r2SCAN+rVV10 gives a single Cu adatom on Ru(0001) with Ge in a quarter of its top layer (remark: not checked against measurements; the slab's magnetism may be an artefact; the added element's arrangement is assumed) a hopping diffusion barrier in the easiest direction of 0.313 eV.